Calculated properties

[PBE+D3(BJ)] TiMoSe4 (space group P-6m2, no. 187), -1.5% uniaxial strain along [0001]: mean transverse strain = 0.121 %
[PBEsol] ordered Ga0.5Al1.5O3 (space group R3, no. 146), +2% uniaxial strain along [11-20]: mean transverse strain = -0.486 %
[PBEsol] ordered MgSn0.5Si0.5O3 (space group R3, no. 146), -3% uniaxial strain along [0001]: mean transverse strain = 0.503 %
[PBE] ordered Ga0.75Al0.25N (space group P3m1, no. 156), -2.25% uniaxial strain along [0001]: mean transverse strain = 0.446 %
[PBE] Sn3Pb3Si2 (space group P3m1, no. 156), +2% uniaxial strain along [1-100]: mean transverse strain = -0.522 %
[PBE] MnVN2 (space group R-3m, no. 166), -3% uniaxial strain along [11-20]: mean transverse strain = 0.795 %
[PBEsol] PbSn2C3 (space group P3m1, no. 156), -2% uniaxial strain along [0001]: mean transverse strain = 0.361 %
[PBEsol] ordered Ba0.5Sr0.5HfO3 (space group P4/mmm, no. 123), -1.2% uniaxial strain along [001]: mean transverse strain = 0.223 %
[PBE] TiCuAl2 (space group Imm2, no. 44), +4.5% uniaxial strain along [010] (remark: doubtful): mean transverse strain = -1.010 %
[PBEsol] Ga3AsSb2 (space group P3m1, no. 156), +1.2% uniaxial strain along [1-100]: mean transverse strain = -0.296 %
[PBEsol] LaAgO2 (space group R-3m), +2% uniaxial strain along [0001]: mean transverse strain = -0.644 %
[PBE+D3(BJ)] SnReS3Se (space group P3m1, no. 156), +1.2% uniaxial strain along [0001]: mean transverse strain = -0.104 %
[rev-vdW-DF2] H (space group I4/mmm), +2.4% uniaxial strain along [001]: mean transverse strain = -1.444 %
[PBEsol] TaWMo2C4 (space group P-6m2, no. 187), +3% uniaxial strain along [1-100]: mean transverse strain = -1.262 %
[PBE] ordered ZnS0.2Se0.4Te0.4 (space group R3m, no. 160), +1.2% uniaxial strain along [11-20]: mean transverse strain = -0.332 %
[PBE] PdAuSn2 (space group P-3m1, no. 164), -0.75% uniaxial strain along [0001]: mean transverse strain = 0.261 %